DFT results

| Crystal | Symmetry | System | Method | Lattice strain perpendicular to the (0001) planes [%] |
|---|---|---|---|---|
| HfSn3SSe7 | P3m1 | +2.4% biaxial strain in the (0001) plane | r2SCAN+D3(BJ) | -1.861 |
| B8 AlAs | - | (0001) in-plane biaxial strain of -2.4% | r²SCAN | 1.875 |
| In₂Ga₃P₄Sb | R3m | (0001) in-plane biaxial strain of -0.8% | r²SCAN | 0.393 |
| Y2C electride | R-3m | -0.8% biaxial strain in the (0001) plane | r²SCAN | 0.303 |